| crystal | space group | system | theory | remark | lowest optical phonon at the zone centre (negative if imaginary) [cm⁻¹] |
|---|---|---|---|---|---|
| half-Heusler MgCuBi | - | (110) biaxial strain, ε = +0.75% | PET-OMAD-S (machine-learned potential) | - | 134.2 |
| Al₃B₂P₂As₃ | R3m | - | MACE-MPA-0 (machine-learned potential) | - | 49.20 |
| CdHgSTe | R3m | (0001) biaxial strain, ε = +1.5% | Stillinger-Weber (force field) | - | 55.45 |
| BiTeCl | P6₃mc | (0001) biaxial strain, ε = +4.5% | PBE+D3(BJ) | - | 22.08 |
| Sb2Te3 | R-3m | -1.5% biaxial strain in the (0001) plane, other dimensions held | CHGNet 0.3.0+D3(BJ) (machine-learned potential) | - | 17.91 |
| Zn₂SeTe | R3m | uniaxial [0001] strain of -1% | RPBE | - | 45.41 |
| AsSbSe2Te | R3m | - | PBE+D3(BJ) | - | 51.81 |
| Y₂PTe₂S | P3̄m1 | - | SevenNet-0 (machine-learned potential) | doubtful: it relaxed to a cell whose proportions differ from the given one's by over 8% | -88.21 |